DFT results

| compound | system | functional | remark | removal energy (at the easiest site found, with any ligands taken from the surface) [eV] |
|---|---|---|---|---|
| O adsorbed at 6.3 per nm² on Ge(100)-(2×1) with one Cl terminating each dimer atom | removal of one surface atom as GeO(g), 1.28 nm² surface cell | r²SCAN+rVV10 | not checked against measurements; a rebuilt layer, which a real surface needn't reach; an upper bound | 2.39 |